According to r²SCAN+rVV10, Cu2ZnGeTeS3 in P1 has a magnetization M of 0.00 μB per atom.
According to r²SCAN, antifluorite Mg2Sn in Fm-3m has a magnetization M of 0.00 μB per atom.
At the r²SCAN level, Ca5(BO3)3F in Cm shows a magnetization M of 0.00 μB per atom.
At the r²SCAN+rVV10 level, NH4Ni(HCO2)3 in P63 shows a magnetization M of 0.00 μB per atom.
At the r²SCAN+rVV10 level, ZnBe2Te3 in Cc shows a magnetization M of 0.00 μB per atom.
At the r²SCAN+rVV10 level, β-HgS in F-43m shows a magnetization M of 0.00 μB per atom.
According to r²SCAN, rock-salt CsH in Fm-3m has a magnetization M of 0.00 μB per atom.
At the r²SCAN+U level, MgTi2O4 in I4_1/a shows a magnetization M of 0.00 μB per atom.
At the r²SCANh level, LiScO2 in I4_1/amd shows a magnetization M of 0.00 μB per atom.
According to r²SCAN, Rb2S5 in P212121 has a magnetization M of 0.00 μB per atom.
At the r²SCAN+rVV10 level, KTe3O6F in R-3 shows a magnetization M of 0.00 μB per atom.
According to r²SCAN, LiAgF2 in R-3m has a magnetization M of 0.00 μB per atom.
According to r²SCAN, Zr4Zn2O in C2/m has a magnetization M of 0.00 μB per atom.
According to r²SCAN, NbV2P in Cmcm has a magnetization M of 0.00 μB per atom.
According to HSE, Be2SnSiP4 in I-4 has a magnetization M of 0.00 μB per atom.
At the r²SCAN+rVV10 level, AgTe2 in C2/m shows a magnetization M of 0.00 μB per atom.
According to r²SCAN, Co2GeSi in P21 has a magnetization M of 0.00 μB per atom.
According to r²SCAN, Sr3LaAu4 in Im-3m has a magnetization M of 0.00 μB per atom.
At the r²SCAN level, Sr2CoRuO6 in C2/m shows a magnetization M of 0.00 μB per atom.
At the r²SCAN+rVV10 level, CoSeO4·5H2O in P-1 (remark: the magnetic order is undecided) shows a magnetization M of 0.14 μB per atom.
According to r²SCAN+rVV10, Co3Ga2 in P4/mmm (remark: the magnetic order is undecided) has a magnetization M of 0.48 μB per atom.
At the r²SCAN level, xenotime-type ScAsO4 shows a magnetization M of 0.00 μB per atom.
According to r²SCAN, Fe5Ir in P-62m has a magnetization M of 2.50 μB per atom.
At the r²SCAN level, Sr2Ta5O9 in P4/mmm shows a magnetization M of 0.00 μB per atom.
At the r²SCAN level, Bi3IrO7 in Cmcm (remark: the magnetic order is undecided) shows a magnetization M of 0.07 μB per atom.
At the r²SCAN+U+rVV10 level, CoC4H2O4·3H2O in P-1 (remark: the magnetic order is undecided) shows a magnetization M of 0.15 μB per atom.
At the r²SCAN+U level, BaFeF4 in Cmc2_1 shows a magnetization M of 0.00 μB per atom.
At the r²SCAN level, CaNi3Zn2 in Cmmm shows a magnetization M of 0.00 μB per atom.
At the r²SCAN level, Hf2ZnC in Cmcm shows a magnetization M of 0.00 μB per atom.
At the r²SCAN level, PbSiF6 in R-3 shows a magnetization M of 0.00 μB per atom.
At the r²SCAN+U level, hexagonal perovskite CsMgCl3 shows a magnetization M of 0.00 μB per atom.
At the r²SCANh level, Zn3MoN4 in Pmn2_1 shows a magnetization M of 0.00 μB per atom.